First-principles data

Task: estimate the HSE06 on r2SCAN+rVV10 geometries result for wurtzite Al0.75Sc0.25N with zirconium substituted on 6.25% of cation sites and a compensating cation-vacancy concentration of 2.08% of cation sites ((0001) film at 0% biaxial strain, one quasi-random Al32Sc12Zr3N48 cell, uniform polarization reversal through the layered hexagonal structure) (remark: not checked against measurements).
Answer: switching barrier 198.9 meV per formula unit

Q: What does r²SCAN give for an O atom (bonded to 1 Ga and 2 Zn; 3.88 Å from the defect) at interstitial H (charge -1; as a hydroxyl; nearest metals Zn at 2.2 Å, Zn at 2.5 Å, Ga at 2.7 Å, Ga at 2.8 Å and Ga at 3.0 Å) in amorphous Ga-Zn oxide (Ga:Zn = 1:1) (remark: not checked against measurements; a learned potential made the glass; metals trap two of the electrons; without the cell's charged background, about 0.2 eV higher per unit of positive charge; with the core hole its sign may differ)?
A: The initial-state O 1s binding-energy shift (relative to its element's mean in the defect-free film) is -0.08 eV and the initial-state O 1s binding-energy shift (relative to the same atom without the defect) is 0.07 eV.

Q: What does transition-state theory on rev-vdW-DF2//r2SCAN+rVV10 give for the reaction O-AlH2(NMe3)* + H2O → O-AlH(OH)(NMe3)* + H2 (co-reactant's ligand exchange; following O-H* + AlH3(NMe3) → O-AlH2(NMe3)* + H2; the grafted Al is bonded to one O of the surface) on (101) face of α-cristobalite (SiO2) bearing 4.9 single silanols (≡Si–OH) per square nanometre (1.63 nm² cell) (remark: r2SCAN+rVV10 missed its lab check on barriers; a higher saddle may lie on the way)?
A: The log10 of the rate constant of crossing the barrier in s⁻¹ (from the adsorbed state, 300 °C) is 8.0 and the log10 of the rate constant of crossing the barrier in s⁻¹ (from the adsorbed state, 400 °C) is 8.5.

Task: estimate the optB88-vdW on rev-vdW-DF2 geometries result for an ordered monolayer of the alcohol C4H10O (R-OH → RO* + H*, R = butyl, H* on a surface anion) on β-Ga2O3, clean (010) surface (1.46 molecules per nm², 1 per cell) (remark: not checked against measurements; the uncoated surface has a lower, rebuilt form; includes a rearrangement of the surface).
Answer: reaction energy per molecule (from the uncoated surface and the gas, negative if favourable) -2.93 eV

Task: estimate the HSE06 on r2SCAN geometries result for an O atom (neighbours In at 2.09 Å (which has 4 O), In at 2.10 Å (5 O), In at 2.14 Å (6 O); 2.94 Å from the defect) at an O vacancy with one H 3.3 Å away (charge 0; as H on metal; the missing O was bonded to 1 Ga and 3 Zn; the metals nearest to the vacant site are Ga at 1.7 Å, In at 1.9 Å, Zn at 2.2 Å, Ga at 3.3 Å and In at 3.8 Å) in a-In–Ga–Zn–O with cation ratio In:Ga:Zn = 3:2:1 (remark: a learned potential made the glass; this form is never the stable one in HSE06).
Answer: net s spin on the atom (in its PAW sphere) 0.008 electrons and net p spin on the atom (in its PAW sphere) 0.061 electrons

Q: What does RPBE//rev-vdW-DF2 give for the loss of one H atom from adsorbed CH3CH2OH to the Ir(111) surface, leaving CH2CH2OH* and H*, at a PF3 precoverage of 2.9 per nm² (1.03 nm² cell)?
A: The activation barrier from the adsorbed reactant is 1.07 eV, the reverse activation barrier from the separately adsorbed products is 0.72 eV and the energy of the transition state less that on the clean surface, both relative to the gas is 0.11 eV.

Task: estimate the ωB97X-D3(BJ) result for gaseous Cu(acac)(NMe3) (name: (acetylacetonato)(trimethylamine)copper).
Answer: shortest Cu-O distance (center to ligand) 1.898 Å, longest Cu-O distance (center to ligand) 2.136 Å, Cu-N distance 1.992 Å, smallest N-Cu-O angle 99 degrees, largest N-Cu-O angle 165 degrees and O-Cu-O angle 96 degrees

Task: estimate the r²SCAN result for a vacant O site in zircon-type ZrSiO4 (net spin 1 μB at charge +1 and 0 μB at charge 0) (remark: one charge is never the lowest (negative U)).
Answer: mass-weighted displacement ΔQ between the charge states (+1/0) 2.47 amu^½ Å and largest displacement of an atom between the charge states (+1/0) 0.24 Å

Task: estimate the transition-state theory with Eckart tunneling on ωB97M-V//ωB97X-D3(BJ) result for the gas-phase abstraction CoH(PF3)4 + H → Co(PF3)4 + H2 (remark: not checked against measurements; in ωB97M-V at 300 °C it's limited by collisions, so only an upper bound; part of the path wasn't followed, so the barrier may be higher; overstated, as the saddle lies below the reactants).
Answer: log10 of the rate constant in cm³ molecule⁻¹ s⁻¹ (100 °C, high-pressure limit) -8.7, log10 of the rate constant in cm³ molecule⁻¹ s⁻¹ (200 °C, high-pressure limit) -8.6, log10 of the rate constant in cm³ molecule⁻¹ s⁻¹ (300 °C, high-pressure limit) -8.6 and log10 of the rate constant in cm³ molecule⁻¹ s⁻¹ (400 °C, high-pressure limit) -8.5

Q: What does optB88-vdW on rev-vdW-DF2 geometries give for an ordered monolayer of the phosphonic acid C2H7O3P (R-PO(OH)2 → RPO3H* + H*, R = ethyl, H* on a surface anion) on rutile TiO2, clean (110) surface (remark: this kind of calculation missed its lab check; sensitive to the slab's thickness; at one density or more, not every molecule is bonded to the surface; at one density or more, a proton has passed between the heads, so the equation gives their average form; at one density or more, protons moved, so the layer isn't quite the equation's product)?
A: The packing density with the lowest energy per molecule (out of 2.61, 3.49 and 5.23) is 2.61 molecules/nm².

Task: estimate the r²SCAN result for one H₂O added to a-Ga-Zn-O (Ga:Zn = 1:2), either as a molecule or as 2 OH (at a site beside a void where it rests at charge 0 as two hydroxyls, with O bonded to Ga at 1.98 Å, Zn at 2.06 Å, Zn at 2.11 Å, and O bonded to Zn at 2.03 Å, Zn at 2.08 Å, Zn at 2.09 Å) (remark: a learned potential made the glass; not checked against measurements, and a related check on crystals missed; one site in one model).
Answer: energy as two hydroxyls less that as the whole molecule -0.51 eV

Q: What does HSE give for In at the Hf position in o-HfO2 [Pca2_1, No. 29] (net spin 1 μB at charge -2 and 0 μB at charge -3) (remark: one charge is never the lowest (negative U); the same atoms are lower as another defect; from an extrapolated curve; such barriers missed their lab check, and real ones can be far lower)?
A: The Marcus capture barrier (electron capture at charge -2) is 0.07 eV and the Marcus capture barrier (hole capture at charge -3) is 2.50 eV.

Q: What does G0W0@ωB97X-D3(BJ)//ωB97X-D3(BJ) give for gaseous C6H6 (name: benzene) (remark: not checked against measurements)?
A: The binding energy of occupied level 9 (counted from the highest, with levels of like energy grouped) is 23.6 eV and the binding energy of occupied level 10 (counted from the highest, with levels of like energy grouped) is 26.5 eV.

Q: What does r2SCAN on HSE06 geometries give for an interstitial H atom adjacent to a vacant Al site in theta-Al2O3 [C2/m, No. 12] (charge 0, spin 1, on the Al site with 4 O at a mean 1.77 Å, about C1 symmetry)?
A: The net spin on all the Al atoms is -0.04 electrons, the net spin on all the H atoms is 0.00 electrons and the net spin on all the O atoms is 2.03 electrons.

Q: What does r2SCAN+rVV10//rev-vdW-DF2 give for SiHF3* dissociation to SiHF2* + F* at the (100) surface of rhodium (remark: not checked against measurements)?
A: The reaction energy (each species adsorbed separately) is 0.19 eV.

Task: estimate the ωB97M-V//r2SCAN+rVV10 result for the reaction BH3(g) + Cl* → BH2* + HCl(g) (exchange with a surface group; the two bonds swap partners) at a surface Ge atom on chlorine-passivated germanium (001) surface with 2×1 periodicity (2.56 nm² cell) (remark: not checked against measurements).
Answer: adsorption energy before reaction (negative if bound) -0.47 eV and reaction energy (from the separated reactants to the separated products) 0.37 eV